Computed values

formula & space group & system & method & remark & result \\
\hline
ordered In₀.₈Al₀.₂P & Cm & neutral phosphorus-site vacancy (V_P) (site 2 of 5), 30-atom cell & DFT-PBEsol & doubtful: the moment doesn't fit the electron count, so bands are partly filled on this k-mesh & total spin moment m_s of the cell 0.504 Bohr magnetons; maximum site-projected spin moment 0.052 Bohr magnetons \\
MgSiO3 & R3c & neutral Si vacancy, 40-atom cell & DFT-r2SCAN & - & total spin moment m_s of the cell 4 Bohr magnetons; maximum site-projected spin moment 0.496 Bohr magnetons \\
NaH6TeO6F & R3 & neutral H vacancy (site 1 of 2), 30-atom cell & DFT-PBE & - & total spin moment m_s of the cell 1 Bohr magnetons \\
Ge5SiN8 & I-4 & neutral Ge vacancy (site 2 of 2), 28-atom cell & RPBE & - & total spin moment m_s of the cell 4 Bohr magnetons; maximum site-projected spin moment 0.262 Bohr magnetons \\
Ga₂Al₂SiO₈ & Cm & oxygen-site nitrogen (N_O) (next to 2 Al and 1 Si), 12.5% N & mBJ & - & total spin moment m_s of the cell 1 Bohr magnetons; maximum site-projected spin moment 0.598 Bohr magnetons \\
CsCdF3 & R-3m & Au substituting for Cd, under +3% of biaxial strain in the (111) plane (on the ordered crystal's own axes), 25% Au & DFT-r2SCAN & - & total spin moment m_s of the cell 1 Bohr magnetons; maximum site-projected spin moment 0.641 Bohr magnetons \\
La₃YO₆ & P3m1 & oxygen-site arsenic (As_O) (site 4 of 6), 1 in 18 & DFT-PBEsol & - & total spin moment m_s of the cell 1 Bohr magnetons; maximum site-projected spin moment 0.357 Bohr magnetons \\
ordered GaSe₀.₅S₀.₅ & P6₃mc & sulfur-site arsenic (As_S), under -1.5% of biaxial strain in the (0001) plane, 1 in 8 & PBE+D3(BJ) & doubtful: the moment doesn't fit the electron count, so bands are partly filled on this k-mesh & total spin moment m_s of the cell 0.556 Bohr magnetons; maximum site-projected spin moment 0.064 Bohr magnetons \\
Al₆As₅Sb & P3m1 & arsenic-site tin (Sn_As) (site 2 of 5), 1 in 20 & DFT-PBE & doubtful: the moment doesn't fit the electron count, so bands are partly filled on this k-mesh & total spin moment m_s of the cell 0.556 Bohr magnetons; maximum site-projected spin moment 0.098 Bohr magnetons \\
wurtzite CdS & P63mc & neutral Cd interstitial, 36-atom cell & DFT-PBEsol & doubtful & total spin moment m_s of the cell 0.248 Bohr magnetons; maximum site-projected spin moment 0.056 Bohr magnetons \\
ZrSi₅N₈ & I4̄ & neutral nitrogen-site vacancy (V_N) (next to 2 Si), 28-atom cell & DFT (LDA) & doubtful: the moment doesn't fit the electron count, so bands are partly filled on this k-mesh & total spin moment m_s of the cell 0.828 Bohr magnetons; maximum site-projected spin moment 0.122 Bohr magnetons \\
B₅N₂P₂As & Cm & neutral arsenic-site vacancy (V_As), 40-atom cell & DFT-PBE & - & total spin moment m_s of the cell 0.999 Bohr magnetons; maximum site-projected spin moment 0.245 Bohr magnetons \\
PbBr₂ & P3m1 & neutral antisite bromine on the lead sublattice (Br_Pb) (site 2 of 3), 36-atom cell & r2SCAN+rVV10 & - & total spin moment m_s of the cell 0.999 Bohr magnetons; maximum site-projected spin moment 0.223 Bohr magnetons \\
InAl2P2As & P3m1 & Sn substituting for In, 1 in 4 & DFT-HSE06 & doubtful & total spin moment m_s of the cell 0.500 Bohr magnetons; maximum site-projected spin moment 0.016 Bohr magnetons \\
Y₃GaAlN₅ & Cm & neutral yttrium-site vacancy (V_Y) (site 3 of 3), 30-atom cell & PW91 & doubtful: the moment doesn't fit the electron count, so bands are partly filled on this k-mesh & total spin moment m_s of the cell 1.984 Bohr magnetons; maximum site-projected spin moment 0.150 Bohr magnetons \\
InAlPSb & P3m1 & neutral Al vacancy, 36-atom cell & DFT-PBEsol & doubtful & total spin moment m_s of the cell 0.373 Bohr magnetons; maximum site-projected spin moment 0.036 Bohr magnetons \\
ordered Cd₀.₅Hg₀.₅S & P3m1 & neutral mercury-site vacancy (V_Hg) (site 2 of 3), 36-atom cell & DFT-PBEsol & doubtful: the moment doesn't fit the electron count, so bands are partly filled on this k-mesh & total spin moment m_s of the cell 0.591 Bohr magnetons; maximum site-projected spin moment 0.076 Bohr magnetons \\
InGa2As3 & R3 & Ti substituting for In (site 2 of 2), 1 in 4 & DFT-PBEsol & doubtful: the moment doesn't fit the electron count, so bands are partly filled on this k-mesh & total spin moment m_s of the cell 0.883 Bohr magnetons; maximum site-projected spin moment 0.622 Bohr magnetons \\
Cs₂PtC₂ & P3̄m1 & platinum-site iridium (Ir_Pt), 1 in 6 & DFT-PBEsol & doubtful & total spin moment m_s of the cell 1 Bohr magnetons; maximum site-projected spin moment 0.456 Bohr magnetons \\
ordered SnS₀.₅Se₁.₅ & P3m1 & tin-site niobium (Nb_Sn) (next to 6 Se), 1 in 8 & PBE+D2 & doubtful & total spin moment m_s of the cell 0.222 Bohr magnetons; maximum site-projected spin moment 0.058 Bohr magnetons \\
HfSn3O8 & Pmmm & neutral Sn vacancy (site 1 of 3), 24-atom cell & DFT-PBE & - & total spin moment m_s of the cell 3.97 Bohr magnetons; maximum site-projected spin moment 0.479 Bohr magnetons \\
cubic SrF2 & Fm-3m & neutral F interstitial, 24-atom cell & DFT-PBEsol & - & total spin moment m_s of the cell 1 Bohr magnetons; maximum site-projected spin moment 0.330 Bohr magnetons \\
ordered CuGa₀.₅Al₀.₅O₂ & C2/m & neutral copper-site vacancy (V_Cu), under +2.4% of biaxial strain in the (10-10) plane, 32-atom cell & AM05 & doubtful & total spin moment m_s of the cell 0.000 Bohr magnetons; maximum site-projected spin moment 0.001 Bohr magnetons \\
ordered ThNBr₀.₅Cl₀.₅ & P2₁/m & bromine-site tellurium (Te_Br), 1 in 4 & DFT-r2SCAN & - & total spin moment m_s of the cell 1 Bohr magnetons; maximum site-projected spin moment 0.411 Bohr magnetons \\
GeTiO₃ & - & germanium-site aluminum (Al_Ge) in a sheet, 1 in 6 & SCAN & - & total spin moment m_s of the cell 1 Bohr magnetons; maximum site-projected spin moment 0.156 Bohr magnetons \\
Mg2GeSiN4 & Pc & S substituting for N (site 1 of 4), 12.5% S & DFT (LDA) & doubtful: the moment doesn't fit the electron count, so bands are partly filled on this k-mesh & total spin moment m_s of the cell 0.722 Bohr magnetons; maximum site-projected spin moment 0.107 Bohr magnetons \\
ilmenite TiFeO3 & R-3 & neutral Fe interstitial, 40-atom cell & DFT-HSE06 & - & total spin moment m_s of the cell 34 Bohr magnetons; maximum site-projected spin moment 3.442 Bohr magnetons \\
CuCr4AlTe8 & I-4m2 & Sb substituting for Te (next to 1 Al and 3 Cr), 1 in 16 & AM05+U & doubtful: the moment doesn't fit the electron count, so bands are partly filled on this k-mesh & total spin moment m_s of the cell 23.72 Bohr magnetons; maximum site-projected spin moment 3.381 Bohr magnetons \\
ordered WS₁.₅Se₀.₅ & P3m1 & neutral antisite sulfur on the tungsten sublattice (S_W) (next to 6 S), 24-atom cell & PBE+D3(BJ) & doubtful: the moment doesn't fit the electron count, so bands are partly filled on this k-mesh & total spin moment m_s of the cell 0.823 Bohr magnetons; maximum site-projected spin moment 0.114 Bohr magnetons \\
ordered InSe₀.₇₅S₀.₂₅ & - & indium-site cadmium (Cd_In) (site 4 of 4) in a sheet, 6.25% Cd & DFT-r2SCAN & - & total spin moment m_s of the cell 1 Bohr magnetons; maximum site-projected spin moment 0.139 Bohr magnetons \\
zinc-blende AlP & F4̄3m & neutral aluminum interstitial (Alᵢ), 32-atom cell & DFT-PBE & doubtful: the moment doesn't fit the electron count, so bands are partly filled on this k-mesh & total spin moment m_s of the cell 0.777 Bohr magnetons; maximum site-projected spin moment 0.009 Bohr magnetons \\
ordered In₀.₂₅Ga₀.₂₅Al₀.₅N & Cm & aluminum-site magnesium (Mg_Al) (site 2 of 4), 1 in 8 & DFT-PBEsol & doubtful & total spin moment m_s of the cell 0.286 Bohr magnetons; maximum site-projected spin moment 0.052 Bohr magnetons \\